With PBE0-D3(BJ), we obtain for the gas-phase reaction PtCl2(PMe3)2 → PtCl(PMe3)2 + Cl a Pt-Cl distance to the leaving ligand in the reactant of 2.309 Å, a total Wiberg-Mayer bond order to the leaving ligand of 0.49, a relaxed force constant of the bond that breaks of 201 N/m, a Bader charge on the leaving ligand in the reactant of -0.54 e and an electronic dissociation energy to unrelaxed fragments of 419 kJ/mol.